At the r2SCAN+rVV10 level, PdNaCl4 (P21/c, No. 14) shows an electron band mass of 23.00 m_0.
At the DFT (r2SCAN) level, Hf2TaNbC4 (P2/m) (remark: metallic, and in good metals electrons carry most of the heat) shows a κel at 300 K from the Wiedemann–Franz relation of 37 W/mK, a B/G of 1.34, a longitudinal elastic wave velocity (vl) of 6.91 km s⁻¹, a speed of sound (transverse waves) of 4.23 km s⁻¹, an average sound speed v_avg of 4.67 km s⁻¹, a Debye temperature θD of 611 K and a minimum lattice thermal conductivity κ_min of 1.7 W/mK.
At the hybrid DFT (HSE06) level, C16H26FeSe2Si2 (P-1, No. 2) shows a calculated smallest direct band-gap energy Eg,dir of 4.95 eV and a calculated band gap including spin-orbit coupling of 4.88 eV.
According to r2SCAN+U, VAs2O7 (P21) has a conduction-band effective mass along a of 7.6 m_0 and an electron effective mass along b of 22 m_0.
According to DFT (r2SCAN), Ir3ScBa4O12 (R-3m, No. 166) has a bulk modulus B of 127 GPa.
According to hybrid DFT (HSE06), VMnSbO6 (Pbcn, No. 60) has a calculated Eg of 2.08 eV.
According to DFT (r2SCAN), Ga3Ni12As (P4/mmm, No. 123) has a G of 97.3 GPa, a modulus of elasticity in tension of 252 GPa, a Poisson's ratio (μ) of 0.29, a theoretical density of 9.25 g/cm3, a hydrostatic bulk modulus of 204 GPa and a universal anisotropy index A^U of 0.44.
According to r2SCAN+U, V4CrNiO12 (P1, No. 1) has a hydrostatic pressure coefficient of the energy gap of -0.2 meV/GPa, a calculated volume deformation potential of the band gap aV of 0.01 eV, a calculated slope of the minimum direct gap vs. ln(V/V0) of -0.08 eV, a volume dependence of the magnetic moment, ∂ln m/∂ln V of 0.15 and a hydrostatic bulk modulus of 76.4 GPa.
According to hybrid DFT (HSE06), ordered Y3SbTe1.5Se0.5 (C2/m, No. 12) has a calculated Eg of 0.00 eV.
According to DFT (r2SCAN), TaRuPtCu (F-43m) has a reflectivity (450 nm) of 57 %, a reflectivity (550 nm) of 49 %, a reflectivity (633 nm) of 51 % and a reflectivity (650 nm) of 51 %.
At the DFT (r2SCAN) level, Sn4Ag4Ho3 (Immm, No. 71) shows a reflectivity (450 nm) of 51 %, a reflectivity (550 nm) of 48 %, a reflectivity (633 nm) of 48 % and a reflectivity (650 nm) of 49 %.
According to DFT (r2SCAN), Al5Rh3Mg2 (C2/c, No. 15) has a mean atomic volume of 15.4 Å^3/atom.